Calculated properties

reaction Ir(C2H4)2(Cp)* + O* → Ir(C2H4)2* + cyclo[CH(O)CHCHCHCH]* on Ir(211)
functional: r2SCAN+rVV10//rev-vdW-DF2
remark: the same calculation in rev-vdW-DF2 missed its lab check; only an estimate, as no saddle converged
activation energy relative to the separately adsorbed reactants: 1.28 eV

amorphous SiO2 film surface with an areal OH density of 4.1/nm², reaction O-H* + B2H6 → O-BH2* + BH3* + H2 (with further changes of bonds), A = 1.45 nm², P = 10 Pa
functional: transition-state theory on HSE06-D3(BJ)//r2SCAN+rVV10
remark: not checked against measurements; one patch of a glass that a learned potential made; other bonds change too; the slab has a lower form
Arrhenius activation energy for product desorption into the gas phase at 250 °C: 0.11 eV
log10 k_des (k_des in s⁻¹) for the gaseous product at 250 °C: 11.3

InGaZnO4 (amorphous, low density, 4.75 g/cm³), O atom (bonded to 1 In, 1 Ga and 1 Zn; 3.41 Å from the defect) at an O vacancy holding one H (charge -1; as H on metal; the missing O was bonded to 1 Ga and 2 Zn; nearest metals Ga at 1.8 Å, Zn at 2.3 Å, Zn at 2.7 Å, In at 3.1 Å and Ga at 3.8 Å)
functional: LAK on r2SCAN geometries
remark: such values missed their lab check; a learned potential made the glass; metals trap two of the electrons, and in HSE06 such forms are almost never as stable as charge +1
electric quadrupole coupling constant C_Q of the O-17 nucleus: 4.10 MHz

the gas-phase silylation RhCl(CO)2 + SiH2Cl2 → Rh(SiHCl2)(CO)2 + HCl
functional: ωB97X-D3(BJ)
S(TS) − ΣS(isolated starting reactants) at 298 K and 1 bar for step 1 of 2 on the singlet path: -178.8 J/(mol K)
zero-point vibrational energy (ZPVE) of the transition state relative to the separated reactants for singlet step 1 of 2: 4.8 kJ/mol

H-passivated Si(100)-2×1 surface made up of H–Si–Si–H dimers, band of the antisymmetric deformation of CH3 bonded to N (8 modes per cell) at the reacting site after the step Si-H* + HfCp(NMe2)3 → Si-Hf(C5H5)(NMe2)2* + HNMe2, lateral cell size 1.2 nm²
functional: DFT-PBEsol
remark: not checked against measurements; the product may have lower forms
surface-normal component of the infrared intensity per cell: 11 km/mol

aqueous species Pd(NH3)4²⁺, square planar, spin multiplicity 1
functional: ωB97M-V/SMD//B3LYP-D4 with no outer waters
q_IAO(Pd): 0.88 e
average IAO charge per NH3 ligand: 0.28 e
most positive IAO partial charge among the hydrogen atoms: 0.351 e

t-Hf0.5Zr0.5O2 (space group P42/nmc) co-doped with 3.12% La and 3.12% Al on cation sites plus 1.56% compensating V_O per O site, no applied stress, one SQS realization with cell contents Hf15Zr15LaAlO63
functional: r2SCAN+rVV10
remark: not checked against measurements; the tetragonal cell is distorted, and is tetragonal only on average
min(apc, bpc, cpc): 5.089 Å
intermediate-length cell edge in the pseudocubic setting: 5.105 Å
long-axis lattice parameter of the pseudocubic cell: 5.130 Å

Ru(0001) (clean surface), reaction CoCp(CO)2 → Co(C5H5)(CO)* + CO* (CoCp(CO)2 = dicarbonyl(cyclopentadienyl)cobalt) at a full inhibitor layer of butanethiol (bound by BuSH → C4H9S* + ½ H2; 5.7 per nm²), less one molecule per cell,, A = 1.57 nm², P = 10 Pa
functional: transition-state theory on rev-vdW-DF2//r2SCAN+rVV10
remark: not checked against measurements; from a constrained structure, not a true saddle; its electronic state is in doubt; the inhibitors move aside, over an unknown barrier; the top may be a constrained point on the way into the layer; with estimated vibrations
log10(k/s⁻¹) from the adsorbed state at 250 °C: -1.4

amorphous 4:1:1 indium-gallium-zinc oxide, O atom (bonded to 2 In and 1 Ga; 3.86 Å from the defect) at interstitial H (charge +1; as a hydroxyl; nearest metals In at 2.4 Å, In at 2.8 Å, In at 2.8 Å, In at 2.9 Å and Ga at 3.0 Å)
functional: HSE06 on r2SCAN geometries
remark: such values missed their lab check; a learned potential made the glass
electric quadrupole coupling constant C_Q of the O-17 nucleus: 5.27 MHz

rutile TiO2 with 2 Al_Ti and 1 V_O per 16-f.u. cell, lowest arrangement found, (101) film strained 50% of the way to the lattice of MoO2, space group P1
functional: r2SCAN+rVV10
remark: not checked against measurements; the rutile cell can't hold a distortion that may lower it; for one orientation of the dopants
relative contribution of O orbitals to the VB edge: 0.97
relative contribution of Ti orbitals to the CB edge: 0.94
relative contribution of O orbitals to the CB edge: 0.06

tetragonal rutile SnO2, substitutional nitrogen on the oxygen site (NO), charge state 0, 1 unpaired electron, isotropic average
functional: PBEsol (partly with r2SCAN force constants) + T-matrix and Boltzmann transport
remark: the same calculation in r2SCAN missed its lab check; leaves out scattering by the defect's spin or reorientation
concentration of defects at which the phonon thermal conductivity at 300 K falls by 10%: 2.6e+20 per cm³

gas-phase reaction AsCl2(NiPr2) → AsCl2 + NiPr2
functional: ωB97M-V//PBE0-D3(BJ)
remark: not checked against measurements
DH_298 (bond dissociation enthalpy): 244.7 kJ/mol
reaction free energy at 298 K and 1 bar: 186 kJ/mol
reaction free energy at 500 K and 1 bar: 145 kJ/mol
reaction free energy at 700 K and 1 bar: 105 kJ/mol